Calculated properties

crystal & symmetry & case & functional & result \\
\hline
HfTi5C4 & C2/m & - & DFT-r2SCAN & specific surface energy of the easiest face in its most favourable termination 1.77 J/m²; work function of the most stable termination of the lowest-energy surface 3.57 eV \\
Fe9Al2B9 & Cmcm & - & DFT-r2SCAN & specific surface energy of the easiest face in its most favourable termination 2.04 J/m²; work function of the most stable termination of the lowest-energy surface 4.04 eV; Al fraction of the lowest-energy surface in top view 89 % \\
RbZr2OTe2 & P4/mmm & - & r2SCAN+rVV10 & specific surface energy of the easiest face in its most favourable termination 0.34 J/m²; work function of the most stable termination of the lowest-energy surface 1.13 eV \\
Al$_6$Rh$_8$RbTe$_2$ & #123 & - & DFT-r2SCAN & specific surface energy of the easiest face in its most favourable termination 0.25 J/m²; work function of the most stable termination of the lowest-energy surface 1.23 eV \\
Al$_4$CoSr & #51 & - & DFT-r2SCAN & specific surface energy of the easiest face in its most favourable termination 0.46 J/m²; work function of the most stable termination of the lowest-energy surface 2.63 eV \\
RuLaSi & #129 & - & DFT-r2SCAN & specific surface energy of the easiest face in its most favourable termination 0.42 J/m²; work function of the most stable termination of the lowest-energy surface 2.32 eV \\
Ta$_8$CsTe$_{12}$ & #2 & - & r2SCAN+rVV10 & specific surface energy of the easiest face in its most favourable termination 0.13 J/m²; work function of the most stable termination of the lowest-energy surface 3.10 eV \\
Ti10Si3B17 & Cmcm & element: Si & DFT-PBEsol & specific surface energy of the easiest face in its most favourable termination 1.74 J/m²; work function of the most stable termination of the lowest-energy surface 4.73 eV; Si fraction of the lowest-energy surface in top view 100 % \\
FeMn$_4$BaGeAs$_2$ & #123 & - & DFT-r2SCAN & specific surface energy of the easiest face in its most favourable termination 0.63 J/m²; work function of the most stable termination of the lowest-energy surface 1.36 eV \\
Ta$_6$Ba$_5$O$_{18}$ & #123 & - & DFT-r2SCAN & specific surface energy of the easiest face in its most favourable termination 0.48 J/m² \\
Au$_5$MgBa$_3$ & #62 & - & DFT-r2SCAN & specific surface energy of the easiest face in its most favourable termination 0.46 J/m²; work function of the most stable termination of the lowest-energy surface 2.40 eV \\
Ta$_7$Cs$_4$Se$_{14}$ & #6 & - & DFT-r2SCAN & specific surface energy of the easiest face in its most favourable termination 0.19 J/m² \\
Y7HfN8 & Fm-3m & - & DFT-r2SCAN & specific surface energy of the easiest face in its most favourable termination 1.07 J/m²; work function of the most stable termination of the lowest-energy surface 1.81 eV \\
CaZr3N4 & Pm-3m & - & r2SCAN+rVV10 & specific surface energy of the easiest face in its most favourable termination 1.38 J/m²; work function of the most stable termination of the lowest-energy surface 1.73 eV \\
Al$_8$Rh$_{10}$CsTe$_2$ & #123 & - & DFT-PBEsol & specific surface energy of the easiest face in its most favourable termination 0.22 J/m²; work function of the most stable termination of the lowest-energy surface 1.32 eV \\
strontium diazenide & #139 & - & r2SCAN+rVV10 & specific surface energy of the easiest face in its most favourable termination 0.59 J/m² \\
Zr$_5$KSe$_6$ & #187 & - & DFT-r2SCAN & specific surface energy of the easiest face in its most favourable termination 0.57 J/m²; work function of the most stable termination of the lowest-energy surface 2.04 eV \\
YSrO & #12 & - & r2SCAN+rVV10 & specific surface energy of the easiest face in its most favourable termination 0.46 J/m²; work function of the most stable termination of the lowest-energy surface 2.86 eV \\
Hf$_6$KN$_8$ & #10 & - & DFT-r2SCAN & specific surface energy of the easiest face in its most favourable termination 0.34 J/m² \\
La$_3$Ba$_5$Sb$_6$ & #7 & - & r2SCAN+rVV10 & specific surface energy of the easiest face in its most favourable termination 0.69 J/m² \\
ZrYN$_2$ & #166 & - & DFT-r2SCAN & specific surface energy of the easiest face in its most favourable termination 1.37 J/m²; work function of the most stable termination of the lowest-energy surface 1.75 eV \\
Mo6Co5Si2 & C2/m & element: Si & DFT-PBEsol & specific surface energy of the easiest face in its most favourable termination 2.66 J/m²; work function of the most stable termination of the lowest-energy surface 5.04 eV; Si fraction of the lowest-energy surface in top view 32 % \\
NbHf$_3$C$_4$ & #194 & - & DFT-PBEsol & specific surface energy of the easiest face in its most favourable termination 2.53 J/m²; work function of the most stable termination of the lowest-energy surface 3.43 eV \\
Hf$_{12}$SrS$_8$ & #10 & - & DFT-r2SCAN & specific surface energy of the easiest face in its most favourable termination 0.70 J/m²; work function of the most stable termination of the lowest-energy surface 1.32 eV \\